Within HSE, a two-dimensional (2D) nanosheet of Sb₂SeTe₂ (in-plane ε_xx = ε_yy = -1.5%) (remark: doubtful) is found to have an ionization potential of 4.89 eV.
A sheet of ZrTiSn2S8 (+1.5% biaxial strain in its plane) was studied in GGA-PBE, where its ionization potential equals 6.59 eV.
Within GGA-PBE, a two-dimensional (2D) nanosheet of ordered In₀.₅Ga₀.₅S (in-plane ε_xx = ε_yy = -2%) (remark: doubtful) is found to have an ionization potential of 6.31 eV.
Within GGA-PBEsol, a two-dimensional (2D) nanosheet of PbTiBr₆ (uniaxial Δa/a_0 = +3.2%, with a the shortest lattice vector) is found to have an ionization potential of 6.67 eV.
Within GGA-PBE, a two-dimensional (2D) nanosheet of GeBi₂Te₄ (remark: doubtful) is found to have an ionization potential of 4.63 eV.
A two-dimensional (2D) nanosheet of InCl₃ (in the InBr₃ lattice) was studied in GGA-PBE, where its ionization potential equals 8.27 eV.
Within GGA-PBEsol, a two-dimensional (2D) nanosheet of ordered CdS₀.₅Se₀.₅ (remark: doubtful) is found to have an ionization potential of 4.77 eV.
Within GGA-PBE, a two-dimensional (2D) nanosheet of PtPI (in-plane ε_xx = ε_yy = +4%) (remark: doubtful) is found to have an ionization potential of 4.39 eV.
Within HSE, a two-dimensional (2D) nanosheet of GeBiSbTe₄ (remark: doubtful) is found to have an ionization potential of 5.42 eV.
Within r²SCAN, a two-dimensional (2D) nanosheet of Bi₂GaSbTe₆ (in the Bi₂InSbTe₆ lattice) is found to have an ionization potential of 5.21 eV.
A sheet of SnO was studied in GGA-PBE, where its ionization potential equals 5.26 eV.
Within r²SCAN, a sheet of Ga4SeS3 (+1.6% uniaxial strain in its plane, at right angles to a shortest lattice vector, other dimensions held) (remark: doubtful) is found to have an ionization potential of 6.31 eV.